Computed values

rSCAN run on Nb₂MoZn [P4/mmm, no. 123], [110] axis strained uniaxially by -0.75% finished: electronic DOS in a window of about ±0.2 eV centered on the Fermi energy = 0.463 states/eV per atom
rev-vdW-DF2 run on RuRh₂Pd [P4/mmm, no. 123] finished: formation energy = 0.02 eV/atom